Calculated properties

| compound | symmetry | case | functional | result |
|---|---|---|---|---|
| intermetallic LuTiGa | P4/nmm | - | DFT-PBEsol | wavenumber of the lowest-lying optical phonon at the Brillouin zone centre (negative if imaginary) 76.54 cm^-1; e-ph resistivity at 300 K (I ∥ ab) 60.62 μΩ·cm; phonon contribution to the c-axis resistivity at 300 K 93.63 μΩ·cm; λ_e-ph 0.418; electronic mean free path ℓ at 300 K 2.703 nm |
| CoTe5 | P2/m | at 2 GPa | DFT (LDA) | wavenumber of the lowest-lying optical phonon at the Brillouin zone centre (negative if imaginary) -56.75 cm^-1 |
| Ca2LaTaO6 | R-3 | - | r2SCAN+D3(BJ)-ATM | wavenumber of the lowest-lying optical phonon at the Brillouin zone centre (negative if imaginary) 116.9 cm^-1; mean clamped-ion dielectric constant 4.065; long-wavelength refractive index n_∞ averaged over polarisation directions 2.016; Δn (n_e − n_o) -0.010 |
| bismuth aluminum sulfide (Bi3AlS6) | R3m | - | r2SCAN+D3(BJ) | wavenumber of the lowest-lying optical phonon at the Brillouin zone centre (negative if imaginary) 17.51 cm^-1 |